First-principles data

PBEsol on r²SCAN geometries gives vanadium diffusion via vacancies in WC in P-6m2 (on the W sublattice, in a pair with one W vacancy) (remark: the same calculation in r2SCAN missed its lab check) an activation energy of diffusion at a fixed vacancy concentration of 3.67 eV.
r2SCAN gives Re migration by the vacancy mechanism in HfB2 in P6/mmm (on Hf's site, paired with a vacancy of Hf) (remark: this method missed its lab check; may not be converged with the cell's size) an activation energy of diffusion at a fixed vacancy concentration of 5.22 eV.
r2SCAN predicts that Sb diffusion via vacancies in TiSi2 in Cmcm (Si-site substitution plus Si vacancy, a < c < b cell convention) (remark: this method missed its lab check) has an activation energy of diffusion at a fixed vacancy concentration of 0.50 eV.
optB86b-vdW on r²SCAN geometries gives Zn diffusion via vacancies in NbAl3 in I4/mmm (on the Al sublattice, in a pair with one Al vacancy) (remark: the same calculation in r2SCAN missed its lab check) an activation energy of diffusion at a fixed vacancy concentration of 1.10 eV.
optB86b-vdW on r²SCAN geometries gives Pd diffusion via vacancies in WSi2 in I4/mmm (on the W sublattice, in a pair with one W vacancy) (remark: the same calculation in r2SCAN missed its lab check; may not be converged with the cell's size; an upper bound) an activation energy of diffusion at a fixed vacancy concentration of 6.08 eV.
RPBE on r²SCAN geometries gives Ge diffusion via vacancies in IrAl in Pm-3m (on the Al sublattice, in a pair with one Al vacancy) (remark: the same calculation in r2SCAN missed its lab check; an upper bound) an activation energy of diffusion at a fixed vacancy concentration of 1.86 eV.
RPBE on r²SCAN geometries predicts that Zr diffusion via vacancies in OsAl in Pm-3m (from substitutional Zr on the Os sublattice plus an Os vacancy, the most stable pair having Zr on an Al site) (remark: the same calculation in r2SCAN missed its lab check; an upper bound) has an activation energy of diffusion at a fixed vacancy concentration of 2.68 eV.
r2SCAN gives Nb diffusion via vacancies in IrSi in Pnma (Ir-site species + V_Ir pair, cell setting with b < a < c) (remark: this method missed its lab check; an upper bound) an activation energy of diffusion at a fixed vacancy concentration of 2.93 eV.
optB86b-vdW on r²SCAN geometries gives Zn diffusion via vacancies in Ni3Si in Pm-3m (on the Ni sublattice, in a pair with one Ni vacancy) (remark: the same calculation in r2SCAN missed its lab check; an upper bound) an activation energy of diffusion at a fixed vacancy concentration of 0.83 eV.